First-principles data

| crystal | system | theory | remark | result |
|---|---|---|---|---|
| an O vacancy near the interface of amorphous Al2O3 on β-Ga2O3(-201) | 0.7 Å into the amorphous Al2O3 from interface 2, total charge +2, reaction: H in the O vacancy + H on a nearby anion → the vacancy + H2 | HISS | one path at one site in one model; the reactants have a lower arrangement; not checked against measurements | ΔE‡ (forward) 0.65 eV; E$_{FS}$ − E$_{IS}$ 0.43 eV |
| Ge-centred dangling bond with Si₂Ge back-bonds near the SiO$_{2}$/Si$_{0.25}$Ge$_{0.75}$(001) interface with Si$_{0.25}$Ge$_{0.75}$ at its own relaxed lattice constant | 1.4 Å into the Si0.25Ge0.75 from interface 1, total charge 0, reaction: Ge• + HCl → Ge-Cl + H | RPBE | one path at one site in one model; the released atom ends up bonded, not free; not checked against measurements | ΔE‡ (forward) 0.67 eV; activation energy for the reverse reaction, E$_{a}$,r 0.94 eV; E$_{FS}$ − E$_{IS}$ -0.28 eV |
| dangling bond on an N atom bonded to two Si atoms close to the interface of nitrided SiO$_{2}$ with Si(001) | 1.9 Å into the amorphous SiO2 from interface 2, total charge +1, reaction: N-H → bare N + H on a nearby anion | r2SCAN | one path at one site in one model; a carrier stays in the bands, so the reacting atoms have another charge; not checked against measurements | ΔE‡ (forward) 3.13 eV; activation energy for the reverse reaction, E$_{a}$,r 0.65 eV; E$_{FS}$ − E$_{IS}$ 2.48 eV |
| a Si dangling bond (backed by two Si and one O) near the interface of HfSiO4 on Si(001) | 0.6 Å into the Si from interface 2, the lower (001) face of Si against HfSiO4, total charge 0, reaction: Si-H + HF → Si-F + H2 | RPBE | one path at one site in one model; an end point may not be fully relaxed; more than one step, with one saddle converged; HSE06 and r2SCAN have different tops; not checked against measurements | ΔE‡ (forward) 1.28 eV; activation energy for the reverse reaction, E$_{a}$,r 1.94 eV |
| ordinary In–O bond near the interface between the Al$_{2}$O$_{3}$ film and the cation-terminated In$_{0.5}$Ga$_{0.5}$As(001) surface | 0.5 Å into the amorphous Al2O3 from interface 1, the upper cation-terminated (001) face of In0.5Ga0.5As against Al2O3, total charge 0, reaction: among the atoms of In-O + H2, a step that breaks As-In, As-In, Ga-O, In-O and H-H and forms In-O, In-O, Ga-H and O-H | r2SCAN+rVV10 | one path at one site in one model; a more direct path may be much lower; not checked against measurements | ΔE‡ (forward) 0.55 eV |
| •As(Ga2As) dangling bond near the Al$_{2}$O$_{3}$/GaAs(001) interface with As termination | 1.2 Å into the GaAs from interface 1, the upper As-terminated (001) face of GaAs against Al2O3, total charge 0, reaction: As-H → bare As + H on a nearby anion | HISS | one path at one site in one model; not checked against measurements | ΔE‡ (forward) 1.84 eV; activation energy for the reverse reaction, E$_{a}$,r 1.28 eV; E$_{FS}$ − E$_{IS}$ 0.56 eV |
| V_O near the GeO$_{2}$/Ge(001) interface | 5.1 Å into the amorphous GeO2 from interface 2, total charge 0, reaction: Ge-Ge + H2O → Ge-OH + H-Ge | HSE06 | one path at one site in one model; may include a change elsewhere in the stack; not checked against measurements | ΔE‡ (forward) 0.56 eV; activation energy for the reverse reaction, E$_{a}$,r 1.27 eV; E$_{FS}$ − E$_{IS}$ -0.71 eV |
| threefold-coordinated Si atom with one dangling bond and three N neighbours, near the interface between Si$_{3}$N$_{4}$ and the polar faces of Al$_{0.25}$Ga$_{0.75}$N | 1.0 Å into the amorphous Si3N4 from interface 2, the N face, (000-1), of Al0.25Ga0.75N against Si3N4, total charge 0, reaction: Si-H + HF → Si-F + H2 | RPBE | one path at one site in one model; not checked against measurements | ΔE‡ (forward) 1.82 eV; activation energy for the reverse reaction, E$_{a}$,r 1.49 eV; E$_{FS}$ − E$_{IS}$ 0.33 eV |
| near-interface N dangling bond back-bonded to two Si for Si$_{3}$N$_{4}$ on Si(001) | 0.0 Å into the Si from interface 2, total charge -1, reaction: N-H + H in a bond of the channel → bare N + H2 | HISS | one path at one site in one model; the bonds that change differ from those named; not checked against measurements | ΔE‡ (forward) 1.35 eV |
| a Ge dangling bond (backed by two Si and one Ge) near the interface of SiO2 on relaxed Si0.5Ge0.5(001) | 0.9 Å into the Si0.5Ge0.5 from interface 1, total charge 0, reaction: Ge-H + H′2 → Ge-H′ + HH′ | r2SCAN | one path at one site in one model; HSE06 and r2SCAN have different tops; the same calculation in HSE06 missed its lab check | ΔE‡ (forward) 3.37 eV; activation energy for the reverse reaction, E$_{a}$,r 3.37 eV |
| a Si dangling bond (backed by two Si and one Ge) near the interface of HfO2/SiO2 on Si0.75Ge0.25(001) strained to Si | 0.4 Å into the Si0.75Ge0.25 from interface 1, the upper (001) face of Si0.75Ge0.25 against SiO2, total charge -1, reaction: Si-H + H in a bond of the channel → bare Si + H2 | HISS | one path at one site in one model; the bonds that change differ from those named; the same calculation in HSE06 missed its lab check | ΔE‡ (forward) 1.27 eV; activation energy for the reverse reaction, E$_{a}$,r 1.44 eV; E$_{FS}$ − E$_{IS}$ -0.17 eV |
| an N dangling bond (backed by three Ga) near the interface of SiO2 on the polar faces of Al0.25Ga0.75N | 1.0 Å into the Al0.25Ga0.75N from interface 2, the N face, (000-1), of Al0.25Ga0.75N against SiO2, total charge 0, reaction: N-H + H′2 → N-H′ + HH′ | r2SCAN+rVV10 | one path at one site in one model; not checked against measurements | ΔE‡ (forward) 3.38 eV; activation energy for the reverse reaction, E$_{a}$,r 3.38 eV; E$_{FS}$ − E$_{IS}$ 0.00 eV |
| near-interface Si dangling bond backed by three C, Al$_{2}$O$_{3}$ on 4H-SiC(0001) | 0.9 Å into the 4H-SiC from interface 1, the Si face, (0001), of 4H-SiC against Al2O3, total charge 0, reaction: Si-H → bare Si + H on a nearby anion | RPBE | one path at one site in one model; the same calculation in HSE06 missed its lab check | ΔE‡ (forward) 2.24 eV; activation energy for the reverse reaction, E$_{a}$,r 0.07 eV; E$_{FS}$ − E$_{IS}$ 2.17 eV |
| O vacancy near the interface of SiO$_{2}$ on polar 4H-SiC surfaces | 1.2 Å into the amorphous SiO2 from interface 2, the C face, (000-1), of 4H-SiC against SiO2, total charge 0, reaction: Si-Si + H2O → Si-OH + H-Si | RPBE | one path at one site in one model; the top is that of the reactants' approach, before the bond breaks; the bond breaks after this top; not checked against measurements | ΔE‡ (forward) 0.18 eV; activation energy for the reverse reaction, E$_{a}$,r 1.60 eV |
| Si DB backed by three O atoms near the Si$_{0.75}$Ge$_{0.25}$(110)/SiO$_{2}$ interface, Si$_{0.75}$Ge$_{0.25}$ strained to Si | 4.3 Å into the amorphous SiO2 from interface 2, total charge 0, reaction: Si-H + HCl → Si-Cl + H2 | r2SCAN+rVV10 | one path at one site in one model; the reactants have a lower arrangement; not checked against measurements | ΔE‡ (forward) 0.99 eV; E$_{FS}$ − E$_{IS}$ -1.50 eV |
| V_O near the interface of orthorhombic HfO$_{2}$ with its (100) face on amorphous SiO$_{2}$ | 3.0 Å into the orthorhombic HfO2 from interface 1, total charge 0, reaction: among the atoms of the O vacancy + H2, a step that breaks Hf-H and forms Hf-H and Hf-H | RPBE | one path at one site in one model; a more direct path may be much lower; the start was held apart, and is no minimum; a doubtful saddle; no saddle lies above both ends; not checked against measurements | ΔE‡ (forward) 0.00 eV |